| formula | system | method | result |
|---|---|---|---|
| first intermediate in the aqueous cleavage of the Ge-O bond of GeCl2(OH)-OGeH3 (a cluster model of GeO2) by HF with H3O⁺ | 3 further explicit waters, etchant at 1 mol/L, its parts already together, associative path; at this point: adduct | B3LYP-D4/C-PCM | r(Ge–O_leaving) 1.793 Å; Ge–F bond distance (new bond) 1.858 Å; angle between the newly formed bond and the leaving-group bond 90 deg |
| fourth intermediate in the aqueous cleavage of the Ge-O bond of Ge(OH)2F-OSiH3 (a cluster model of SiGe's oxide) by HF with H3O⁺ | 3 further explicit waters, etchant at 1 mol/L, its parts already together, associative path; at this point: adduct | B3LYP-D4/C-PCM | r(Ge–O_leaving) 1.938 Å |
| second transition state in the aqueous cleavage of the Ge-O bond of Ge(OH)3-OH by HCl | 3 further explicit waters, etchant at 1 mol/L, its parts already together, associative path; at this point: H transfer | B3LYP-D4/C-PCM | r(Ge–O_leaving) 1.911 Å; magnitude of the unstable-mode frequency 559 cm^-1 |
| second saddle point on the path by which F⁻ cleaves the Ge–O bond of the GeO2 model compound GeCl(OH)2-OGeH3 in water | 3 further explicit waters, etchant at 1 mol/L, associative path; at this point: Ge-O forms | B3LYP-D4/C-PCM | r(Ge–O_leaving) 1.819 Å; magnitude of the unstable-mode frequency 75 cm^-1; internuclear distance of the nascent Ge–O bond 2.722 Å; angle between the forming bond and the leaving-group bond 77 deg |
| the first intermediate in the aqueous cleavage of the Ge-O bond of GeCl3-OGeH3 (a cluster model of GeO2) by HF | 3 further explicit waters, etchant at 1 mol/L, associative path; at this point: adduct | B3LYP-D4/C-PCM | r(Ge–O_leaving) 1.792 Å; Ge–F bond distance (new bond) 1.871 Å; angle between the newly formed bond and the leaving-group bond 89 deg |
| the second transition state in the aqueous cleavage of the Ge-O bond of Ge(OH)3-OGeH3 (a cluster model of GeO2) by HCl | 3 further explicit waters, etchant at 1 mol/L, its parts already together, associative path; at this point: Ge-O breaks | B3LYP-D4/C-PCM | r(Ge–O_leaving) 2.466 Å; magnitude of the unstable-mode frequency 58 cm^-1 |
| the second transition state in the aqueous cleavage of the Ge-O bond of GeF3-OSiH3 (a cluster model of SiGe's oxide) by F⁻ | 3 further explicit waters, etchant at 1 mol/L, associative path; at this point: Ge-F forms and 3 H transfers | B3LYP-D4/C-PCM | r(Ge–O_leaving) 1.794 Å; magnitude of the unstable-mode frequency 49 cm^-1; internuclear distance of the nascent Ge–F bond 2.647 Å; angle between the forming bond and the leaving-group bond 175 deg |
| fifth transition state in the aqueous cleavage of the Ge-O bond of Ge(OH)2F-OGe(OH)3 (a cluster model of GeO2) by HF | 3 further explicit waters, etchant at 1 mol/L, associative path; at this point: H transfer | B3LYP-D4/C-PCM | r(Ge–O_leaving) 1.925 Å; magnitude of the unstable-mode frequency 499 cm^-1 |